Computed values

C13H6F3I2N (P212121) (at 4 GPa) was studied in HSE06+D3, where its longest center-to-vertex distance in the I coordination polyhedron equals 2.077 Å and its volumetric change equals -19.76 %.
Within LDA, Al₂Co₃Si (P-3m1) is found to have a cell volume per atom of 10.7 Å^3/atom.